Simulation summary

(100)-oriented Ga2Co2Sr surface (space group I4/mmm), 8.3 Å film by GGA-PBEsol → surface energy σ 1.43 J/m^2
Ti5NbAl6 (space group Immm), (001) surface, 17.8 Å film by GGA-PBEsol → surface energy σ 1.79 J/m^2
Li2ZnGeO4 (space group Pmn21), (010) surface, 11.0 Å film by r2SCAN meta-GGA → surface energy σ 0.56 J/m^2
(001)-oriented GaO surface (space group P41212), 11.2 Å film by WC (remark: doubtful: it includes the strain energy of another functional's geometry) → surface energy σ 1.64 J/m^2
La2Pd3Zn6 (space group P-62m), (10-10) surface, 19.8 Å film by r2SCAN meta-GGA → surface energy σ 1.12 J/m^2
(11-20)-oriented InPdPtLa surface (space group P-6m2), 9.2 Å film by PET-MAD-S 1.6 (machine-learned potential) → surface energy σ 1.09 J/m^2
(100)-oriented GaAg2Sr2 surface (space group C2/c), 20.0 Å film by AM05 (remark: doubtful: it includes the strain energy of another functional's geometry) → surface energy σ 0.73 J/m^2
Ti2W2C3 (space group C2/m), (001) surface, 10.3 Å film by MACE-MPA-0 (machine-learned potential) → surface energy σ 2.78 J/m^2
V3Mo2Ru (space group P4/mmm), (110) surface, 8.5 Å film by r2SCAN meta-GGA → surface energy σ 2.92 J/m^2
(110)-oriented Pd3PtP surface (space group C2/m), 10.6 Å film by rev-vdW-DF2 (remark: doubtful: it includes the strain energy of another functional's geometry) → surface energy σ 1.90 J/m^2
MgGaAs (space group C2), (001) surface, 7.5 Å film by HISS+SOC (remark: doubtful: it includes the strain energy of another functional's geometry) → surface energy σ 0.33 J/m^2
(110)-oriented InMgSrBa surface (space group F-43m), 8.8 Å film by MACE-MPA-0 (machine-learned potential) → surface energy σ 0.43 J/m^2
(110)-oriented Al5CoIr4 surface (space group P4/mmm), 8.4 Å film by r2SCAN meta-GGA (remark: doubtful) → surface energy σ 2.22 J/m^2
Ca2SnO4 (space group Pbam), (100) surface, 14.3 Å film by HSE12s (remark: doubtful: it includes the strain energy of another functional's geometry) → surface energy σ 1.73 J/m^2
(101)-oriented AuIrSr4 surface (space group P4/mmm), 16.9 Å film by r2SCAN+SOC (remark: doubtful: it includes the strain energy of another functional's geometry) → surface energy σ 0.47 J/m^2
(11-20)-oriented Cu2RhBa surface (space group R3m), 4.3 Å film by r2SCAN+SOC (remark: doubtful: it includes the strain energy of another functional's geometry) → surface energy σ 1.05 J/m^2
(11-20)-oriented Al2CuNi2 surface (space group R3m), 5.3 Å film by r2SCAN meta-GGA → surface energy σ 1.73 J/m^2
Sc2Ir6B (space group Fm-3m), (111) surface, 18.4 Å film by r2SCAN+SOC → surface energy σ 2.56 J/m^2
MgO (space group P63mc), (10-10) surface, 11.3 Å film by r2SCAN meta-GGA → surface energy σ 1.66 J/m^2; vs experiment: MgO (Fm-3m): mean surface energy = 1 J/m² (298 K, in vacuum)
(101)-oriented Au4MnHf surface (space group P4/mmm), 9.6 Å film by SevenNet-0 (machine-learned potential) → surface energy σ 1.17 J/m^2
Mg3Ir2RhGa3 (space group P-62m), (10-10) surface, 18.8 Å film by GGA-PBEsol → surface energy σ 1.69 J/m^2
(11-20)-oriented Sr2P surface (space group R-3m), 8.9 Å film by HSE06 hybrid DFT (remark: doubtful: it includes the strain energy of another functional's geometry) → surface energy σ 0.58 J/m^2
HfTiTaPd (space group P4mm), (110) surface, 6.8 Å film by DFT-LDA (remark: doubtful: it includes the strain energy of another functional's geometry) → surface energy σ 2.51 J/m^2
(101)-oriented Cu4Au5Ge surface (space group P4/mmm), 9.2 Å film by HSE06 hybrid DFT (remark: doubtful: it includes the strain energy of another functional's geometry) → surface energy σ 1.04 J/m^2
(110)-oriented LuRbFr2F6 surface (space group Fm-3m), 10.2 Å film by PET-MAD-S 1.6 (machine-learned potential) → surface energy σ 0.30 J/m^2
(001)-oriented SnTaTi surface (space group I4/mmm), 21.9 Å film by r2SCAN meta-GGA → surface energy σ 0.91 J/m^2
Ca2MgAu (space group P4/mmm), (110) surface, 5.1 Å film by GGA-PBEsol → surface energy σ 0.62 J/m^2
(100)-oriented NaPSe3 surface (space group P-1), 11.8 Å film by PBEsol+D3(BJ) (remark: doubtful: it includes the strain energy of another functional's geometry) → surface energy σ 0.33 J/m^2
(100)-oriented AlCu2BSe4 surface (space group I-4), 10.8 Å film by HSE06 hybrid DFT → surface energy σ 0.84 J/m^2
(010)-oriented MoTa2Ti surface (space group Immm), 4.6 Å film by LDA (VWN) (remark: doubtful: it includes the strain energy of another functional's geometry) → surface energy σ 2.56 J/m^2
TiV2Si6 (space group C222), (001) surface, 6.4 Å film by HSE06 hybrid DFT (remark: doubtful: it includes the strain energy of another functional's geometry) → surface energy σ 2.08 J/m^2
(010)-oriented AlBiTe3 surface (space group P21/m), 12.4 Å film by DFT-LDA (remark: doubtful: it includes the strain energy of another functional's geometry) → surface energy σ 0.26 J/m^2